Task: estimate the MACE-MPA-0+D3(BJ) (machine-learned potential) result for a neutral vacancy on the oxygen sublattice (next to 1 Ga) in ScInGa<sub>2</sub>O<sub>6</sub> [Cm] (30-atom host supercell, chemical potentials taken from the elemental phases).
Answer: defect formation energy 4.80 eV

Task: estimate the GGA-PBEsol result for a neutral vacancy on the tellurium sublattice in In<sub>2</sub>STe<sub>2</sub> [Fdd2] (30-atom host supercell, chemical potentials taken from the elemental phases).
Answer: defect formation energy 1.04 eV

Q: What does PET-MAD-S 1.6 (machine-learned potential) give for a neutral vacancy on the tantalum sublattice in TaPd<sub>6</sub>Bi [P4/mmm] (32-atom host supercell, chemical potentials taken from the elemental phases)?
A: The defect formation energy is 1.79 eV.

Q: What does SCAN give for a neutral S vacancy in In2TeS4 [I4/m] (28-atom cell, from the pure elements) (remark: doubtful: it includes the strain energy of another functional's geometry)?
A: The defect formation energy is 1.66 eV.

Q: What does mBEEF give for a neutral tungsten-on-tantalum antisite (next to 8 Ta) in Ta<sub>7</sub>W<sub>5</sub> [Cmmm] (W-rich limit, 24-atom supercell) (remark: doubtful: it includes the strain energy of another functional's geometry)?
A: The defect formation energy is -0.20 eV.

Task: estimate the HSE06 hybrid DFT result for a neutral vanadium-on-titanium antisite (site 2 of 4) in ZrTi<sub>4</sub>VN<sub>6</sub> [P1] (36-atom host supercell, chemical potentials taken from the elemental phases) (remark: doubtful: it includes the strain energy of another functional's geometry).
Answer: defect formation energy 1.40 eV

Task: estimate the r2SCAN meta-GGA result for a neutral cobalt-on-copper antisite in ZrCoCu<sub>2</sub> [I4/mmm] (36-atom host supercell, chemical potentials taken from the elemental phases).
Answer: defect formation energy 0.29 eV

Q: What does r2SCAN meta-GGA give for a neutral hafnium-on-bismuth antisite in MgHfNi<sub>2</sub>Bi<sub>2</sub> [Fdd2] (24-atom host supercell, chemical potentials taken from the elemental phases)?
A: The defect formation energy is 1.73 eV.

Task: estimate the HSE06 hybrid DFT result for a neutral vacancy on the silver sublattice (next to 6 Ag and 6 Pd) in Pd<sub>2</sub>Ag<sub>5</sub> [P-1] (Ag-rich limit, 28-atom supercell) (remark: doubtful: it includes the strain energy of another functional's geometry).
Answer: defect formation energy 1.21 eV

Task: estimate the PET-OMat-S (machine-learned potential) result for a neutral Al vacancy (site 1 of 6) in TiNbW2Al12 [Pmmm] (32-atom cell, from the pure elements).
Answer: defect formation energy 1.19 eV

Task: estimate the PET-OMat-S (machine-learned potential) result for a neutral vacancy on the hafnium sublattice in HfNbNiSi<sub>2</sub> [C2/m] (30-atom host supercell, chemical potentials taken from the elemental phases).
Answer: defect formation energy 3.37 eV

Task: estimate the HSE06 hybrid DFT result for a neutral vacancy on the manganese sublattice (4-fold site) in Y<sub>3</sub>Mn<sub>3</sub>S<sub>8</sub> [R-3m] (28-atom host supercell, chemical potentials taken from the elemental phases) (remark: not the ground state; doubtful: it includes the strain energy of another functional's geometry).
Answer: defect formation energy 4.17 eV

Task: estimate the vdW-DF2 result for a neutral Ta vacancy (next to 13 Ta and 1 Ti) in Ti2Ta5 [I4/mmm] (35-atom cell, Ta-rich) (remark: doubtful: it includes the strain energy of another functional's geometry).
Answer: defect formation energy 1.59 eV

Q: What does HSE06 hybrid DFT give for a neutral gold-on-palladium antisite in Pd<sub>4</sub>AuIn<sub>3</sub> [P4/mmm] (32-atom host supercell, chemical potentials taken from the elemental phases) (remark: doubtful: it includes the strain energy of another functional's geometry)?
A: The defect formation energy is 1.03 eV.

Q: What does GGA-PBEsol give for a neutral lithium-on-titanium antisite (6-fold site) in LiFeTi<sub>2</sub>O<sub>6</sub> [R3] (40-atom host supercell, chemical potentials taken from the elemental phases) (remark: not the ground state)?
A: The defect formation energy is 5.93 eV.

Q: What does HSE06 hybrid DFT give for a neutral vacancy on the lead sublattice in PbTe<sub>2</sub> [Pa-3] (Pb-rich limit, 24-atom supercell) (remark: doubtful: it includes the strain energy of another functional's geometry)?
A: The defect formation energy is 2.06 eV.

Task: estimate the HSE06 hybrid DFT result for a neutral vacancy on the lead sublattice (site 1 of 4) in Pb<sub>6</sub>CdSnS<sub>8</sub> [P2/m] (32-atom host supercell, chemical potentials taken from the elemental phases) (remark: doubtful: it includes the strain energy of another functional's geometry).
Answer: defect formation energy 1.08 eV

Task: estimate the r2SCAN meta-GGA result for a neutral Se-on-Hg antisite (next to 4 Te) in Hg2ZnSeTe2 [P3m1] (24-atom cell, from the pure elements).
Answer: defect formation energy 1.82 eV

Task: estimate the r2SCAN meta-GGA result for a neutral vacancy on the cadmium sublattice (site 3 of 4) in Cd<sub>4</sub>ZnSeTe<sub>4</sub> [Cm] (30-atom host supercell, chemical potentials taken from the elemental phases).
Answer: defect formation energy 2.90 eV

Task: estimate the HSE06 hybrid DFT result for a neutral vacancy on the aluminum sublattice (site 1 of 2) in Al<sub>2</sub>TaNbO<sub>8</sub> [C2] (24-atom host supercell, chemical potentials taken from the elemental phases) (remark: doubtful: it includes the strain energy of another functional's geometry).
Answer: defect formation energy 13.02 eV

Task: estimate the r2SCAN+D3(BJ) result for a neutral O vacancy (site 4 of 4) in CaZrTi2O7 [C2] (33-atom cell, from the pure elements).
Answer: defect formation energy 6.27 eV

Q: What does MS-PBEl give for a neutral indium interstitial in Ca<sub>2</sub>AgIn<sub>5</sub> [I4/mmm] (32-atom host supercell, chemical potentials taken from the elemental phases) (remark: doubtful: it includes the strain energy of another functional's geometry)?
A: The defect formation energy is -0.65 eV.

Task: estimate the optB88-vdW result for a neutral cobalt interstitial in SrRhCoO<sub>6</sub> [P312] (27-atom host supercell, chemical potentials taken from the elemental phases) (remark: doubtful: it includes the strain energy of another functional's geometry).
Answer: defect formation energy -3.60 eV

Q: What does r2SCAN+rVV10 give for a neutral Al vacancy (4-fold site) in NiZn2Al6 [P31m] (27-atom cell, from the pure elements)?
A: The defect formation energy is 1.20 eV.

Q: What does HSE06 hybrid DFT give for a neutral titanium-on-molybdenum antisite (site 2 of 3) in TiMo<sub>3</sub>Te<sub>8</sub> [Pmm2] (24-atom host supercell, chemical potentials taken from the elemental phases) (remark: doubtful: it includes the strain energy of another functional's geometry)?
A: The defect formation energy is -0.50 eV.

Q: What does PET-OMat-S (machine-learned potential) give for a neutral Ga vacancy in Hf2GaN [R3m] (28-atom cell, from the pure elements)?
A: The defect formation energy is 2.45 eV.

Q: What does HSE06 hybrid DFT give for a neutral copper-on-silver antisite in AgCu<sub>2</sub> [Fd-3m] (Cu-rich limit, 48-atom supercell) (remark: doubtful: it includes the strain energy of another functional's geometry)?
A: The defect formation energy is 0.43 eV.

Q: What does rev-vdW-DF2 give for a neutral vacancy on the sulfur sublattice (site 2 of 5) in Cd<sub>8</sub>S<sub>5</sub>Te<sub>3</sub> [Cm] (32-atom host supercell, chemical potentials taken from the elemental phases) (remark: doubtful: it includes the strain energy of another functional's geometry)?
A: The defect formation energy is 2.80 eV.

Q: What does HSE06 hybrid DFT give for a neutral vacancy on the thorium sublattice in ThTa<sub>2</sub>O<sub>7</sub> [P-1] (40-atom host supercell, chemical potentials taken from the elemental phases) (remark: doubtful: it includes the strain energy of another functional's geometry)?
A: The defect formation energy is 18.38 eV.

Q: What does PET-OMat-S (machine-learned potential) give for a neutral vacancy on the tantalum sublattice (site 1 of 3) in Ta<sub>6</sub>MoC<sub>7</sub> [C2/m] (42-atom host supercell, chemical potentials taken from the elemental phases)?
A: The defect formation energy is 3.25 eV.

Q: What does r2SCAN+SOC give for a neutral vacancy on the strontium sublattice (7-fold site) in Sr<sub>2</sub>Ga<sub>3</sub> [Cmcm] (Sr-rich limit, 50-atom supercell) (remark: doubtful: it includes the strain energy of another functional's geometry)?
A: The defect formation energy is 2.46 eV.

Q: What does mBEEF give for a neutral Hg interstitial in CdHgZn3Te5 [Cm] (30-atom cell, from the pure elements) (remark: doubtful: it includes the strain energy of another functional's geometry)?
A: The defect formation energy is 1.71 eV.